Q³ α-cristobalite SiO<sub>2</sub>(101) surface (4.9 SiOH nm⁻²), band of the O-H stretch of weakly hydrogen-bonded OH bonded to Hf and Si (one mode per cell) at the reacting site after the step O-HfBr3* + NH3 → O-HfBr2(NH2)* + HBr (earlier: HfBr4 binds at O-H and loses Br as HBr), 1.6 nm² cell by r²SCAN+rVV10 (remark: such values missed their lab check in r2SCAN+rVV10; the product may have lower forms) -> harmonic wavenumber 3659 cm-1, harmonic wavenumber with D in place of H 2664 cm-1